DFT results

Q: What does r2SCAN give for Sn substituting for Ti (7-fold site) in Ti5Se4 (I4/m) (1 in 15)?
A: The density of states within about 0.4 eV of the Fermi energy is 0.654 states/eV per atom.

Task: estimate the HSE06 result for tetragonal MoNaKO2F4 (P4/nmm, No. 129).
Answer: theoretical energy band gap 3.43 eV